Computed values

molybdic oxide(110) surface in Pna2₁, no. 33, outermost layer a half layer of O, subsurface a half layer of O and Mo₂O₃, from the bulk band edges
functional: HSE
ionisation energy: 8.8 eV
lab value: MoO3 (Pnma): ionisation energy = 9.5 eV

AgAl5S8 in F-43m, (110) surface, ending in S (out of AlS2) over AlS (out of AlS2) and AgAl3S4, from the bulk band edges
functional: r²SCAN
ionisation energy: 5.8 eV

Al₄TiO₈(711̄) surface in C2/m, no. 12, outermost layer AlO₂ (out of Al₄TiO₈), subsurface Al₃TiO₆ (out of Al₄TiO₈) and Al₄TiO₈, from the bulk band edges
functional: HSE
ionisation energy: 8.6 eV

lithium dihydrogen phosphite(010) surface in Pna2₁, no. 33, outermost layer H, subsurface H (out of Li₂H₂), PO, O, O, H, Li₂H (out of Li₂H₂) and O, from the bulk band edges
functional: r²SCAN
ionisation energy: 6.8 eV

BaZnMnF6 in P312, (10-11) surface, ending in F over F and Zn, from the bulk band edges
functional: HSE
ionisation energy: 6.8 eV

Ge₂MoO₆(100) surface in C2/c, no. 15, outermost layer a half layer of O, subsurface Ge, a half layer of O and O, from the bulk band edges
functional: HSE
ionisation energy: 6.9 eV

Mg₃₀CdZnO₃₂(100) surface in P4/mmm, no. 123, outermost layer Mg₆CdZnO₈, subsurface Mg₈O₈, from the bulk band edges
functional: r²SCAN
ionisation energy: 4.6 eV

MgZn₃Se₄(110) surface in P4̄3m, no. 215, outermost layer Zn₂Se₂, subsurface MgZnSe₂, from the bulk band edges
functional: r²SCAN
ionisation energy: 6.2 eV

LuMoO4 in C2/c, (010) surface, ending in 2 O over Lu, from the bulk band edges
functional: r2SCAN+U
ionisation energy: 6.1 eV

cesium azidotetrazolate(110) surface in P2₁2₁2₁, no. 19, outermost layer N, subsurface N (out of CsN), 2 N (out of CN₄), 2 N (out of 3 N), C, CsN, N (out of 3 N), CN₂ (out of CN₄), Cs (out of CsN), N and N, from the bulk band edges
functional: r²SCAN
ionisation energy: 6.1 eV

Ga₂GeTe(110) surface in I4̄2d, no. 122, outermost layer Ga, subsurface GeTe, from the bulk band edges
functional: r2SCAN+rVV10
ionisation energy: 4.8 eV

C₃H₁₂Li₂N₆O₇S(100) surface in C2/c, no. 15, outermost layer H, subsurface HON, from the bulk band edges
functional: HSE
ionisation energy: 6.9 eV

AgPb₄O₄Cl(101) surface in P4/n, no. 85, outermost layer Pb, subsurface Pb, from the bulk band edges
functional: HSE
ionisation energy: 5.3 eV

SeS in Fddd, (010) surface, ending in S over 2 Se, from the bulk band edges
functional: HSE
ionisation energy: 5.8 eV

V2Se9 in C2/c, (010) surface, ending in 3 Se over 2 Se, from the bulk band edges
functional: HSE
ionisation energy: 5.6 eV

Ag₂BeSnSe₄(102) surface in I4̄, no. 82, outermost layer Se, subsurface Ag₂BeSnSe₂, from the bulk band edges
functional: r2SCAN+rVV10
ionisation energy: 5.8 eV